Calculated properties

compound  symmetry  system  method  remark  result
Rb4SeS5  Cm  -  r2SCAN meta-GGA  -  hole effective mass mh* harmonically averaged over directions 2.854 m0
MgLuNO  P4/mmm, No. 123  -  DFT-LDA  -  formation energy from the elements -2.47 eV per atom
SrRuIrSe6  P312  -  DFT (PBEsol)  without LO-TO splitting  highest Γ-point phonon frequency 223 cm^-1
CaMgAsCl  R-3m  -  PBEsol+D3(BJ)  doubtful: it relaxed to a cell whose proportions differ from the given one's by over 8%  atomic volume 22.9 Å³ per atom
SrLi2PtPb  I4mm, No. 107  -  r²SCAN+SOC  -  density of states N(E) averaged over approximately EF ± 0.2 eV 0.393 states/eV per atom
In5As4Sb  I-4m2  -  DFT (PBEsol)  -  elastic stiffness coefficient c44 32.43 GPa; Voigt-Reuss-Hill Poisson ratio ν_VRH 0.297; Vickers hardness HV from an empirical formula 3.719 GPa; longitudinal sound velocity vl (polycrystalline) 3.898 km/s; polycrystalline shear wave velocity 2.094 km/s; Debye temperature from elastic wave velocities 225.4 K
SrErIr4  F-43m  -  r2SCAN meta-GGA  without LO-TO splitting  highest Γ-point phonon frequency 206 cm^-1
bismuthinite (Bi2S3)  Pnma  -2.4% uniaxial strain along [001], other dimensions held  PET-OMat-S+D3(BJ) (machine-learned potential)  without LO-TO splitting  highest Γ-point phonon frequency 300 cm^-1
Heusler Co2MnGa  Fm-3m  -  PET-OMat-S (machine-learned potential)  -  atomic volume 11.5 Å³ per atom
Sc3In3Al2N8  P2/m, No. 10  uniaxially strained by -2% along [010]  r2SCAN meta-GGA  without LO-TO splitting  highest Γ-point phonon frequency 688 cm^-1
AuInS2  P-4m2, No. 115  -  DFT-LDA  -  formation energy from the elements -0.35 eV per atom
Ti2N  R-3m, No. 166  at a pressure of 8 GPa  r2SCAN meta-GGA  -  lowest optical-branch frequency at the BZ center (negative for an imaginary mode) 234.4 cm^-1
BeZn3S4  Amm2, No. 38  -  r²SCAN+D3(BJ)  -  theoretical minimum direct energy gap 3.239 eV
In2Ga3P3S3  Pmm2, No. 25  -  DFT (PBEsol)  -  formation energy from the elements -0.46 eV per atom
Ba2ScAgO4  P4/mmm, No. 123  -  MACE-MPA-0 (machine-learned potential)  -  formation energy from the elements -2.58 eV per atom
In2GaP3  I-4m2, No. 119  (001) biaxial strain, ε = -0.75%  mBEEF  -  atomic volume 23.7 Å³ per atom
NbRuMo2  Imm2  -  DFT (PBEsol)  without LO-TO splitting  highest Γ-point phonon frequency 248 cm^-1
Rb3TaTeSePo2  Cm, No. 8  -  HSE06 hybrid DFT  -  theoretical electronic band gap 1.95 eV
K2Li2Cd2Se3S  C2  -  HSE06 hybrid DFT  -  theoretical electronic band gap 2.48 eV
Te4AsP3I4  P3m1, No. 156  -  r²SCAN+D3(BJ)  doubtful  me* 0.25 m0
AlBiSe  P2_1/m, No. 11  uniaxially strained by -1.2% along [010]  DFT-LDA  -  atomic volume 28.3 Å³ per atom
Sc5GaN6  Pmmm  -  DFT (PBEsol)  doubtful: the gap is so narrow that the bands may be inverted  me* 0.19 m0
Rb2TeBr4I2  C2/m, No. 12  -  r2SCAN meta-GGA  without LO-TO splitting  highest Γ-point phonon frequency 184 cm^-1
La2ScAg  P4mm, No. 99  -  HSE06 hybrid DFT  -  formation energy from the elements -0.08 eV per atom